Simulation summary

Q: What does PBEsol ΔSCF on r2SCAN geometries give for a Hf–N defect pair (Hf(Al)–N(i)) in wurtzite AlN (charge 0, atom: Al with 5 N at 1.90 to 1.93 Å, 1.9 Å from the defect) (remark: such values missed their lab check, which had only other elements)?
A: The E_B(Al 2p) − E_B(Al 2p, perfect crystal) is -0.19 eV.

Task: estimate the r2SCAN ΔSCF on HSE06 geometries result for an Al atom (bonded to 5 O at 1.80 to 1.92 Å; 2.3 Å from the defect's centre; 2.1 Å into the amorphous Al2O3 from the interface) at an O vacancy with added F (charge +1; 2.1 Å into the amorphous Al2O3 from the interface) in a stack of non-crystalline Al2O3 layer over a non-crystalline InGaZn4O7 underlayer (remark: atoms' shifts narrowly missed their lab check; one small model of the interface; the frozen core made Al's shifts 12% off in test molecules).
Answer: Al 2p chemical shift relative to the same atom in the absence of the defect 0.56 eV

Q: What does PBEsol ΔSCF on HSE06 geometries give for an Al atom (bonded to 3 O at 1.79 to 1.93 Å; 1.7 Å from the defect's centre; 2.5 Å into the amorphous Al2O3 from the interface) at an O vacancy (charge 0; 1.9 Å into the amorphous Al2O3 from the interface) in a stack of amorphous Al2O3 on β-Ga2O3(-201) (remark: atoms' shifts narrowly missed their lab check; one small model of the interface; the glass has partly ordered; the frozen core made Al's shifts 12% off in test molecules)?
A: The Al 2p binding energy shift relative to the average inside the defect-free amorphous Al2O3 is -0.62 eV, the Al 2p initial-state shift with respect to the average binding energy in the interior of the amorphous Al2O3 without the defect is 0.15 eV and the final-state term in ΔE_B(Al 2p), taking the interior mean of the defect-free amorphous Al2O3 as zero is -0.77 eV.

Task: estimate the HSE06 ΔSCF on r2SCAN geometries result for Al on La's site next to Hf on La's site in hexagonal La2O3 (P-3m1) (charge +1, atom: Al with 4 O at 1.77 to 1.81 Å, part of the defect) (remark: such values missed their lab check, which had only other elements).
Answer: Al 2p core-level binding energy shift relative to substitutional Al on the La site in charge state 0 0.02 eV

Task: estimate the PBEsol ΔSCF on r2SCAN geometries result for an Al atom (bonded to 1 O at 1.92 Å, 1 C at 2.05 Å and 4 Ti at 2.76 to 3.00 Å; bonded to the added C; in the electrode's outer plane) at interstitial C (0.5 Å outside the electrode's outer plane) in a stack of monoclinic HfO2(001) between Ti3AlC(001) electrodes (remark: atoms' shifts narrowly missed their lab check; one small model of the interface; the stack's own moments are left out; the frozen core made Al's shifts 12% off in test molecules).
Answer: Al 2p chemical shift relative to the same atom in the absence of the defect 0.20 eV, Al 2p core-level shift in the initial-state approximation, with respect to the same atom in the absence of the defect 0.06 eV and ΔE_B^final(Al 2p), screening term only, vs. the same atom without the defect 0.14 eV

Q: What does PBEsol ΔSCF on HSE06 geometries give for an Al atom (bonded to 5 O at 1.77 to 2.04 Å; 2.6 Å from the defect's centre; 2.0 Å into the amorphous Al2O3 from the interface) at an O vacancy with added 2 H (charge 0; 0.2 Å into the Si from the interface) in a stack of (001)Si/Al2O3 structure (remark: atoms' shifts narrowly missed their lab check; one small model of the interface; includes a wider rearrangement of the stack; the frozen core made Al's shifts 12% off in test molecules)?
A: The Al 2p binding energy shift relative to the average inside the defect-free amorphous Al2O3 is -0.14 eV, the Al 2p initial-state shift with respect to the average binding energy in the interior of the amorphous Al2O3 without the defect is 0.21 eV and the final-state term in ΔE_B(Al 2p), taking the interior mean of the defect-free amorphous Al2O3 as zero is -0.35 eV.

Task: estimate the r2SCAN ΔSCF result for an Al–C defect pair (Al(Si)–C(i)) in 4H-SiC (4H polytype, charge +3, on the Si site with 4 C at 1.88 to 1.89 Å, atom: Al with 5 C at 1.87 to 2.13 Å and 2 Si at 2.49 Å, part of the defect) (remark: such values missed their lab check, which had only other elements).
Answer: Al 2p core-level binding energy shift relative to substitutional Al on the Si site in charge state -1 2.88 eV, initial-state component of the Al 2p XPS chemical shift, referenced to aluminum substituting for silicon in the -1 charge state 2.91 eV and final-state screening term in ΔE_B(Al 2p) relative to Al_Si(q = -1) -0.03 eV

Task: estimate the r2SCAN ΔSCF result for an Al–Be defect pair (Al(Ga)–Be(i)) in alpha-GaN (charge +2, atom: Al with 4 N at 1.83 to 1.95 Å and 1 Be at 2.24 Å, part of the defect) (remark: such values missed their lab check, which had only other elements).
Answer: Al 2p core-level binding energy shift relative to substitutional Al on the Ga site in charge state 0 1.16 eV, initial-state component of the Al 2p XPS chemical shift, referenced to aluminum substituting for gallium in the 0 charge state 1.18 eV and final-state screening term in ΔE_B(Al 2p) relative to Al_Ga(q = 0) -0.02 eV

Task: estimate the PBEsol ΔSCF on r2SCAN geometries result for an Al atom (bonded to 3 O at 1.72 to 1.77 Å and 1 C at 1.89 Å; bonded to the added C; 2.8 Å into the amorphous Al2O3 from the electrode's outer plane) at C on O's site (0.9 Å outside the electrode's outer plane) in a stack of a-Al2O3 between two Mo(110) contacts (6.2 extra O/nm²) (remark: atoms' shifts narrowly missed their lab check; one small model of the interface; the stack has a lower, rebuilt form; includes a wider rearrangement of the stack; atoms move off their sites; the shift's zero is unsure by a few tenths of an eV; the frozen core made Al's shifts 12% off in test molecules).
Answer: Al 2p core-level shift (CLS) referenced to the average binding energy 3 to 5.5 Å from the metal in amorphous Al2O3 with the defect absent -1.72 eV, Al 2p initial-state BE shift relative to the average for atoms between 3 and 5.5 Å from the metal in pristine amorphous Al2O3 -1.16 eV and final-state component of the Al 2p CLS vs. the mean line in defect-free a-Al2O3 at 3–5.5 Å from the metal -0.56 eV

Q: What does PBEsol ΔSCF on HSE06 geometries give for an Al atom (bonded to 1 H at 1.60 Å and 3 O at 1.72 to 1.80 Å; bonded to the added H; 4.3 Å into the amorphous Al2O3 from the interface at the Ga face (0001) of Al0.25Ga0.75N) at interstitial H (charge -1; 3.4 Å into the amorphous Al2O3 from the interface at the Ga face (0001) of Al0.25Ga0.75N) in a stack of Al2O3-on-Al0.25Ga0.75N heterostructure with (0001) substrate orientation (remark: atoms' shifts narrowly missed their lab check; one small model of the interface; the glass has partly ordered; the frozen core made Al's shifts 12% off in test molecules)?
A: The Al 2p chemical shift relative to the same atom in the absence of the defect is -0.58 eV, the Al 2p core-level shift in the initial-state approximation, with respect to the same atom in the absence of the defect is -0.41 eV and the ΔE_B^final(Al 2p), screening term only, vs. the same atom without the defect is -0.17 eV.

Task: estimate the PBEsol ΔSCF on HSE06 geometries result for an Al atom (bonded to 1 H at 1.56 Å and 3 O at 1.72 to 1.83 Å; bonded to the added H; 0.5 Å into the amorphous SiO2 from the interface) at interstitial H (charge -1; 1.4 Å into the amorphous SiO2 from the interface) in a stack of amorphous Al2O3 on amorphous SiO2 (remark: atoms' shifts narrowly missed their lab check; one small model of the interface; the frozen core made Al's shifts 12% off in test molecules; includes this model's interface dipole; not converged with the cell's size).
Answer: Al 2p binding energy shift relative to the average inside the defect-free amorphous Al2O3 -1.28 eV and Al 2p initial-state shift with respect to the average binding energy in the interior of the amorphous Al2O3 without the defect -1.39 eV